DFT results

With r²SCAN, we obtain for an O atom (bonded to 2 Ga and 2 Zn; 2.70 Å from the defect) at an O vacancy (charge +2; the missing O was bonded to 1 In, 1 Ga and 2 Zn; nearest metals Ga at 2.2 Å, In at 2.4 Å, Zn at 2.7 Å, Zn at 2.9 Å and Ga at 3.3 Å) in a-InGaZnO4 model prepared by cooling at 270 K/ps (remark: not checked against measurements; a learned potential made the glass; without the cell's charged background, about 0.2 eV higher per unit of positive charge; with the core hole its sign may differ) an initial-state O 1s binding-energy shift (relative to its element's mean in the defect-free film) of 1.11 eV and an initial-state O 1s binding-energy shift (relative to the same atom without the defect) of 0.26 eV.